Computed values

* MnRhSb6 (C2/m, No. 12), in the MnCoSb6 lattice: DFT (LDA) density of states within about 0.4 eV of the Fermi level 0.491 states/eV per atom, spin polarisation near the Fermi level -68.80 %, largest spin moment on one atom 1.866 μB
* CuInI4 (R-3m, No. 166): PBE+D3(BJ) density of states within about 0.4 eV of the Fermi level 0.772 states/eV per atom
* Ti4S5SeTe2 (P3m1, No. 156), 2 GPa: DFT-r2SCAN (remark: doubtful) density of states within about 0.4 eV of the Fermi level 0.528 states/eV per atom
* HfNbTi2O8 (Pmmm, No. 47), -1.2% (001) biaxial strain: DFT-PBEsol density of states within about 0.4 eV of the Fermi level 0.418 states/eV per atom, energy relative to the unstrained cell 6.387 meV/atom, mean in-plane stress, positive in tension -7.476 GPa